DFT (r2SCAN) run on ZnInAl4As5Te (Pmn21) finished: rigidity modulus = 38 GPa, Young's modulus = 96 GPa